Crystal  Symmetry  System  Method  Remark  Result
reaction MoHCp(CO)3* + O* → MoH(cyclo[CCHCHCHCH])(CO)3* + OH* on Mo(110)  -  -  RPBE//rev-vdW-DF2  this method puts whole depositions too far uphill  ΔEr (each adsorbed species calculated separately) 1.31 eV
amorphous InGaZnO4  -  O atom (bonded to 1 In, 2 Ga and 1 Zn; 2.87 Å from the defect) at an O vacancy (charge 0; the missing O was bonded to 1 Ga and 3 Zn; nearest metals Ga at 1.5 Å, Zn at 1.5 Å, Zn at 2.6 Å, Zn at 2.7 Å and Ga at 3.6 Å)  DFT-r2SCAN  such values missed their lab check; a learned potential made the glass  ¹⁷O QCC (C_Q) 3.68 MHz; asymmetry ηQ of the quadrupole coupling tensor 0.29
A-lanthana  -  interstitial O (O_{i}), charge +1, spin 1/2, about Ci symmetry, nucleus: O with 4 La at 2.38 to 2.41 Å and 1 O at 2.60 Å, 2.6 Å from the atom with the most spin, mean of 2 alike  DFT-HSE06  this charge is never the stable one  l = 1 component of the spin population in the atom's PAW sphere 0.028 electrons
cubic diamond (carbon)  -  interstitial P atom (P_{i})  DD-RSH-CAM  a lower state may be missing; a further charge may be stable; this method missed its lab check  lowest value of q among the stable charge states -1 e
dissociation step cyclo[CH(SiH2)CHCHCHCH]_ads → Cp_ads + SiH2_ads on a δ-Ni2Si(100) slab terminated by Ni (bulk cell axes b < a < c)  -  -  harmonic transition-state theory on optB88-vdW//rev-vdW-DF2  the same calculation in rev-vdW-DF2 missed its lab check on barriers; no saddle, as the path falls straight to the products  log10 of the forward rate constant in s⁻¹ at 200 °C 7.5; log10 of the forward rate constant in s⁻¹ at 300 °C 8.7; log10 of the forward rate constant in s⁻¹ at 400 °C 9.5; log10 of the reverse rate constant in s⁻¹ at 300 °C, per site at unit coverages 8.7
gas-phase reaction BH2(OEt) → BH(OEt) + H  -  -  CCSD(T)//PBE0-D3(BJ)  not checked against measurements  enthalpy of bond dissociation at 298 K 435.0 kJ mol⁻¹
Cd single atom on suspended monolayer h-BN with a single V_N defect  -  -  RPBE on r²SCAN+rVV10 geometries  not checked against measurements  top-to-bottom penetration barrier (Eb) from the as-landed adsorbed state 5.27 eV; activation energy for passing through the sheet from below, starting from the landing site 5.26 eV
OH-terminated amorphous Al2O3 (7.2 OH nm⁻²)  -  reaction [C6H6N]* + Mo(C6H6)2 → [C6H6N]Mo(C6H6)* + C6H6 at a full inhibitor layer of aniline (bound by aniline + OH* → C6H6N* + H2O; 4.5 per nm²), 1.11 nm² cell, gas at 10 Pa  transition-state theory on optB88-vdW//r²SCAN+rVV10  not checked against measurements; one patch of a glass that a learned potential made; the slab has a lower form; with estimated vibrations  Ea for desorption of the gaseous product (Arrhenius, 250 °C) 0.33 eV; 250 °C desorption rate constant of the gaseous product, as log10(k/s⁻¹) 11.9
Me-amd* + HCOOH* → HMe-amd* + HCOO* on the Ru(10-11) surface  -  HMe-amd: N,N'-dimethylacetamidine, Me-amd: N,N'-dimethylacetamidinate  harmonic transition-state theory on rev-vdW-DF2  this method missed its lab check on barriers  base-10 logarithm of the per-site forward rate constant in s⁻¹ at 200 °C and unit coverages 7.4; base-10 logarithm of the per-site forward rate constant in s⁻¹ at 300 °C and unit coverages 8.4; base-10 logarithm of the per-site forward rate constant in s⁻¹ at 400 °C and unit coverages 9.0; log10 of the reverse rate constant in s⁻¹ at 300 °C, per site at unit coverages 3.4
formation of [MoO3(C2H3O2)2(H2O)]²⁻ from [MoO3(C2H3O2)(OH)]²⁻ and C2H4O2 in aqueous solution  -  ligand, in any protonation state: acetate  ωB97M-V/SMD//B3LYP-D4 with 12 explicit outer waters plus a DLPNO-CCSD(T) correction found without them  not checked against measurements, and ωB97M-V/SMD's mean absolute error on binding constants is 1.8 log units; a species often fell apart among outer waters  log Keq at 25 °C 4.4
the aqueous equilibrium [SeO2(OH)2] ⇌ [SeO3(OH)]⁻ + H⁺  -  -  ωB97M-V/SMD//B3LYP-D4 with no outer waters and a literature proton hydration energy  this method missed its lab check; the method's mean absolute error on like measurements is 4.1 log units  acid dissociation constant (pKa) at 25 °C -7.0; standard free energy of reaction (ΔG°_r, 25 °C) -39.9 kJ mol⁻¹
amorphous In-Ga-Zn-O (In:Ga:Zn = 1:1:2)  -  In atom (bonded to 6 O; 2.91 Å from the defect) at interstitial H (charge +1; as a hydroxyl; nearest metals Ga at 2.4 Å, Zn at 2.5 Å, Zn at 2.6 Å, Zn at 2.8 Å and Ga at 2.9 Å)  DFT-r2SCAN  such values missed their lab check, which had only other elements; a learned potential made the glass  ¹¹⁵In nuclear quadrupole coupling constant (C_Q) -213 MHz; asymmetry ηQ of the quadrupole coupling tensor 0.55
polar orthorhombic (Pca21) ZrO2 with Ca on 3.12% of the cation sites and Ta on 6.25% of the cation sites  -  stress-free, one quasi-random Zr29Ta2CaO64 cell, uniform polarization reversal with oxygen crossing the cation planes, through Pbcm  DFT-PBEsol  the same calculation in r2SCAN+rVV10 missed its lab check; real films switch at far lower fields  intrinsic coercive field for forward switching, from the steepest slope of the energy path 15.1 MV/cm; backward intrinsic coercive field (maximum-slope estimate from the switching path) 15.3 MV/cm
amorphous WO3 with 4.1 OH per nm² (a model of tungsten's native oxide)  -  reaction C3H9OSi* + H2 → C3H10OSi + H* at a full inhibitor layer of (dimethylamino)trimethylsilane (bound by SiMe3(NMe2) + H* → SiC3H9* + C2H7N; 2.7 per nm²), 1.46 nm² cell, gas at 10 Pa  transition-state theory on HSE06-D3(BJ)//r²SCAN+rVV10  r2SCAN+rVV10 missed its lab check on layers' densities and losses; one patch of a glass that a learned potential made; with estimated vibrations  log10 of the surface reaction rate constant relative to the adsorbed state, k in s⁻¹, T = 250 °C -12.4
Sb substituting for Si at the (131) twin boundary in C54 TiSi2  -  substituting for Si 0.5 Å from the boundary plane, one solute atom per 0.73 nm², with a the shortest axis and c the longest  DFT-r2SCAN  not checked against measurements  segregation energy relative to a substitutional site in bulk TiSi2 (negative = favorable segregation) 0.01 eV
perovskite SrHfO3  -  (001) film at 0% biaxial strain, space group Pnma, pseudocubic axes a ≤ b, single domain at 0 K and fixed strain  DFT (LDA)  not checked against measurements  out-of-plane dielectric constant between fields of ±1 MV/cm 27.3; P_ind normal to the film (E = 1 MV/cm) 2.33 μC/cm²; dielectric energy storage density under a field of 1 MV/cm perpendicular to the film 1.17 J/cm³
neutral La atom interacting with a neutral Lu atom in vacuum  -  lowest electronic state found, head-on collision, by centre-of-mass energy  scalar-relativistic MP2  not checked against measurements  distance of closest approach at 1 eV 2.093 angstrom; distance of closest approach at 100 eV 1.246 angstrom; distance of closest approach at 300 eV 0.994 angstrom; distance of closest approach at 1000 eV 0.745 angstrom
Si (001) (2×1 phase, H-capped elsewhere)  -  band of the Ge-B stretch of BH2 bonded to Ge and Si (mixed with the Si-B stretch of BH2 bonded to Ge and Si; motion of the slab's own bonds; one mode per cell) at the reacting site after the step B2H6(g) → BH3* + BH3(g) (at the two atoms of one dimer (bare Si and bare Ge)), 2.4 nm² cell  r²SCAN+rVV10  the product may have lower forms  d_avg of the bonds involved in the stretching mode 2.109 angstrom; Cartesian spring constant between the bonded atoms along the internuclear axis 6.7 eV/Å²; band composition (share of the assigned motion) 44 %
the reaction CH3C(O)O* + O* → CH2C(O)O* + OH* on Cu(111)  -  -  RPBE//rev-vdW-DF2  no saddle was found on the path  barrier along the proposed path, relative to the separately adsorbed reactants 1.30 eV
neutral Ne atom interacting with a neutral I atom in vacuum  -  lowest electronic state found, relative to the separate atoms  scalar-relativistic PBE0  not checked against measurements  interaction energy at a separation of 3 Å 0.043 eV
GaNiHf  P-62m  r2SCAN structure  PBEsol + Boltzmann transport with a constant mean free path  not checked against measurements  transverse orbital magnetoresistance Δρ/ρ at Bλ = 100 T nm (averaged over three axes) 0.84 %; transverse orbital magnetoresistance Δρ/ρ at Bλ = 1000 T nm (averaged over three axes) 42 %; longitudinal orbital magnetoresistance Δρ/ρ at Bℓ = 100 T nm, averaged over three axes 0.42 %; longitudinal orbital magnetoresistance Δρ/ρ at Bℓ = 1000 T nm, averaged over three axes 21 %
gas-phase reaction BaCl2 → BaCl + Cl  -  -  r²SCAN-D4//PBE0-D3(BJ)  not checked against measurements  enthalpy of bond dissociation at 298 K 491.7 kJ mol⁻¹
Mo2C (dimolybdenum carbide)  Pbcn  vacancy-mediated Co diffusion, on Mo's site, paired with a vacancy of Mo, axes a < c < b  optB86b-vdW on r²SCAN geometries  not checked against measurements  impurity–vacancy binding energy (positive if attractive) 0.41 eV
amorphous Ga-Zn oxide (Ga:Zn = 2:1)  -  O atom (bonded to 3 Ga and 1 Zn; 2.96 Å from the defect) at interstitial H (charge +1; as a hydroxyl; nearest metals Ga at 2.4 Å, Ga at 2.5 Å, Zn at 2.8 Å, Zn at 2.9 Å and Zn at 3.3 Å)  LAK on r²SCAN geometries  such values missed their lab check; a learned potential made the glass; includes a lasting rearrangement of the glass  ¹⁷O QCC (C_Q) 2.16 MHz
amorphous In-Ga-Zn-O (In:Ga:Zn = 10:1:1)  -  O atom (neighbours Zn at 2.02 Å (which has 4 O), In at 2.15 Å (5 O), In at 2.17 Å (5 O), In at 2.22 Å (6 O); H at 2.26 Å; 2.26 Å from the defect) at interstitial H (charge -1; as H on metal; nearest metals In at 1.7 Å, In at 2.2 Å, Zn at 2.3 Å, Zn at 3.4 Å and In at 3.5 Å)  DFT-r2SCAN  such values missed their lab check; a learned potential made the glass; usually not the lowest form at this charge; includes a lasting rearrangement of the glass  ¹⁷O QCC (C_Q) -2.57 MHz; asymmetry ηQ of the quadrupole coupling tensor 0.14
wurtzite Al0.67Sc0.33N with Y on 16.7% of the cation sites  -  (0001) film at -1% biaxial strain, one quasi-random Al24Sc16Y8N48 cell, single domain  r²SCAN+rVV10  this method missed its lab check  effective thin-film piezoelectric coefficient d33,f (substrate-clamped, along the surface normal) 14.39 pm/V
ScCl adsorbate on the Al3Sc(111) slab with mixed Al–Sc termination and a pre-existing Al adlayer of 13.8 atoms/nm²  -  1.16 nm² cell  optB88-vdW//rev-vdW-DF2  the same calculation in rev-vdW-DF2 missed its lab check on clean surfaces  E_f [reference phases: Sc(s), HCl(g), H2(g)] -1.98 eV; change in adsorption energy relative to the clean surface (positive = weaker binding) 0.40 eV
Pd-for-Pt substitution in a freestanding 1T-phase PtSe2 monolayer  -  -  DFT-HSE06  a hybrid suits the metal reservoir poorly; not checked against measurements  formation energy when neutral (from fcc Pd and fcc Pt) 0.63 eV
amorphous In-Ga-Zn-O (In:Ga:Zn = 1:3:2)  -  In atom (neighbours O at 2.08, 2.10, 2.11, 2.16, 2.25 and 2.28 Å; nearest metal In at 3.08 Å), defect-free, quenched sample 3  DFT-r2SCAN  not checked against measurements; a learned potential made the glass  In 1s BE shift (initial state only) vs. mean In BE of the defect-free film -0.52 eV
w-Zn0.67Mg0.33O with Na at 4.17% of the metal sites and charge-balancing vacancies at 2.08% of the O sites  -  stress-free, one quasi-random Zn30Mg16Na2O47 cell, single domain  DFT-HSE06  the same calculation in r2SCAN+rVV10 missed its lab check  piezoelectric charge constant d33 14.6 pm/V; piezoelectric charge constant d31 -6.3 pm/V; piezoelectric charge constant d15 -9.1 pm/V; effective d33,f of a film clamped by its substrate, along c 7.98 pm/V
ZrSiO4 (zirconium orthosilicate)  I4_1/amd  La on the Zr site (La_{Zr}), in its lowest form at each charge  DD-r²SCAN  not checked against measurements  E(0/+1) - E_VBM 0.73 eV; pressure coefficient of the energy separation from the VBM up to the (+1/0) level -6 meV/GPa; pressure coefficient of the (+1/0) transition level relative to the conduction band, as depth below the CBM 33 meV/GPa
CsCl-type RuSi(110) slab with one Sb-for-Si substitution 4.2 Å below its Ru/Si-terminated surface  -  -  rev-vdW-DF2  this method missed its lab check on pure metals  ΔE for host + SbH3(g) → host with Sb in place of one Si + 3/2 H2(g) + Si(s) 1.02 eV